Within PBE+U, K4Eu2SnBi4 (Cm) is found to have a unit-cell edge length a of 19.78 angstrom, a b-axis length of 11.44 angstrom, a cell parameter along the c axis of 8.099 angstrom and a lattice angle β of the conventional cell of 91.90 deg.

Cu$_5$Ag$_2$Co (P3m1) was studied in EAM (force field), where its lowest ω$_{opt}$(Γ) (< 0 if imaginary) equals 29.09 cm⁻¹.